Simulation summary

Formula & Space group & Theory & Volume [Å^3/atom] \\
\hline
KBe$_{16}$Sb$_{5}$O$_{28}$ & Cmm2 & r2SCAN & 9.2 \\